Computed values

When zinc-blende gallium antimonide in F-43m ((110) biaxial strain, ε = -3%) is calculated with M05, the calculated band gap is 1.5 eV. Experimentally, unstrained GaSb (sphalerite, F-43m) has a band gap of 0.72 eV (at Γ).
We ran DD-RSH-CAM on Zn4CdS2Te3 in R3m and found that its calculated smallest direct gap is 1.688 eV.